First-principles data

According to r2SCAN+rVV10, a shorted parallel-plate capacitor made of (0001)-oriented WZ ZnO and (111)-oriented, nitrogen-terminated ZrN electrodes (8 cation planes thick, rock-salt ZrN strained to fit the film, abrupt single-domain model, at the interface that the polarization points toward) (remark: not checked against measurements) has an areal density of contacts from the film's Zn to the electrode's N of 11.1 per nm², a shortest length of contacts from the film's Zn to the electrode's N of 2.03 Å, a mean length of contacts from the film's Zn to the electrode's N of 2.03 Å, an areal density of contacts from the film's Zn to the electrode's Zr of 33.3 per nm², a shortest length of contacts from the film's Zn to the electrode's Zr of 3.48 Å and a mean length of contacts from the film's Zn to the electrode's Zr of 3.50 Å.